Simulation summary

[DFT-r2SCAN] tetragonal Na2Rb2STe [P4mm]: effective mass of electrons = 0.28 mₑ
[DFT-PBEsol] trigonal C3MoN3Nb5 [P3m1]: C33 = 652.6 GPa, C44 = 153.0 GPa, ν_VRH = 0.268, longitudinal sound velocity vl (polycrystalline) = 8.288 km s⁻¹, shear sound speed (polycrystalline) = 4.665 km s⁻¹, θD from elastic constants = 704.9 K
[HISS+SOC] hexagonal AlB8Mo2Ta [P6/mmm]: theoretical energy band gap = 0.00 eV
[HSEsol] tetragonal In2La3 [I4/mmm] (remark: without LO-TO splitting): ω_max(Γ) = 110 cm^-1
[WC] tetragonal O4Pb2Si [I4/mmm] (remark: doubtful: the cell is unstable against strain in DFT): aggregate Young's modulus Y (VRH) = 76.63 GPa, ν_VRH = 0.374
[DFT-HSE06] monoclinic Ba2CaPbSe4 [P2/m]: theoretical energy band gap = 2.76 eV
[MS-PBEl] cubic Ti3Zn [Pm-3n]: ΔEf = -0.12 eV/atom
[r²SCAN+D3(BJ)+SOC] tetragonal Cl4CuSc [I-4] (remark: doubtful): mh* (harmonic average over directions) = 5.717 mₑ
[DFT-HSE06] tetragonal Ca2Ge2La4NO [I4/mmm] (remark: without LO-TO splitting): ω_max(Γ) = 393 cm^-1
[DFT-HSE06] rhombohedral Pt4S7Te [R3m] (remark: without LO-TO splitting): ω_max(Γ) = 358 cm^-1
[DFT-PBEsol] tetragonal GaY2 [I4/mmm]: ΔEf = -0.42 eV/atom
[DFT-r2SCAN] orthorhombic CaHf2O6Pb [Imm2], under biaxial strain of +3% in the (100) plane, other dimensions fixed: mean nearest-neighbour distance = 2.205 Å, shortest Pb–X distance (X in the first shell) = 2.638 Å, first-shell Pb bond distance (max.) = 2.669 Å
[SOGGA11] MnReGa2Si2 [Imma]: ΔEf = -0.19 eV/atom
[DFT-PBEsol] orthorhombic MoRh2W [Cmmm]: B0 = 310 GPa
[DFT-PBEsol] monoclinic CaLaO6TaZn [Cm]: B0 = 154 GPa
[r²SCAN0+SOC] tetragonal HfO8PbSi2 [I-4m2]: volume per atom = 10.9 Å³/atom
[DFT-r2SCAN] Cs2MoO2S2 [C2/c], -3.6% biaxial strain in the (001) plane, other dimensions held: elastic strain energy = 11.15 meV/atom, average in-plane stress (tensile positive) = -1.910 GPa
[HSEsol] ScRhNiZn [F-43m]: D(E) averaged from about 0.2 eV below to about 0.2 eV above EF = 0.402 states/eV per atom, Fermi-surface average of vF = 3.864 10⁵ m/s
[TPSSh] monoclinic InN6Sc2Y3 [C2/m], uniaxial ε_[010] = +3.6%, ε⊥ = 0: theoretical energy band gap = 1.36 eV
[DFT-HSE06] rhombohedral Al2N7Sc3Y2 [R-3m]: mass per unit volume = 4.874 g/cc, mean nearest-neighbour distance = 2.225 Å, a = 3.183 Å, length of lattice vector c = 54.14 Å, mean Y-site bond distance (CN = 6) = 2.344 Å
[DFT-PBEsol] rhombohedral C2O6SrZn [R-3]: B0 = 93 GPa
[DFT-r2SCAN] trigonal GeMgN2 [P3m1], uniaxial strain ε = -3% along [0001]: a = 3.229 Å, length of lattice vector c = 5.192 Å, mass per unit volume = 4.426 g/cc, mean nearest-neighbour distance = 1.867 Å, shortest N–X distance (X in the first shell) = 1.751 Å, first-shell N bond distance (max.) = 2.093 Å [experimental value: unstrained GeMgN2 (Pna21): density = 4.41 g/cm³ (X-ray density, X-ray powder diffraction)]
[DFT-PBEsol] monoclinic Ca2Hf3O8 [C2/m]: volume per atom = 13.9 Å³/atom
[DFT-PBEsol] LiAlC [F-43m]: effective mass of electrons = 0.26 mₑ
[DFT-HSE06] orthorhombic CeGa6Ir2La [Amm2], (001) plane strained biaxially by +1%: D(E) averaged from about 0.2 eV below to about 0.2 eV above EF = 0.568 states/eV per atom, elastic strain energy = 1.091 meV/atom, average in-plane stress (tensile positive) = 0.913 GPa
[HSE06+BSE] tetragonal HfO4Zr [P-4m2]: exciton binding energy (lowest direct state) = 0.441 eV, spectral position of the lowest-energy bright exciton = 5.628 eV, 589 nm refractive index with excitonic contributions included = 2.311
[DFT-r2SCAN] trigonal PdRh [P-3m1]: ab-plane electron-phonon resistivity at 300 K = 15.96 uOhm cm, phonon-limited resistivity along the c axis at 300 K = 17.14 uOhm cm, λep = 0.476, electron MFP at 300 K = 3.914 nm
[DFT-r2SCAN] BiSb3Nb4O16 [P1] (remark: without LO-TO splitting): ω_max(Γ) = 898 cm^-1
[BEEF-vdW] rhombohedral STeW [R3m], (0001) plane strained biaxially by +2%: minimum optical phonon frequency ω_min at the Γ point (imaginary modes negative) = 12.62 cm^-1
[DD-RSH-CAM] trigonal LuO6Y3 [P3m1]: theoretical minimum direct band gap = 7.198 eV
[DFT-PBEsol] monoclinic Ag8AuCu3 [C2/m]: ΔEf = 0.06 eV/atom
[DFT-PBEsol] tetragonal scheelite BiO4V, uniaxial strain ε = -1% along [001]: static dielectric constant = 50.2 [experimental value: unstrained BiO4V (monoclinic scheelite): static permittivity = 68 (ceramic, at microwave frequency)]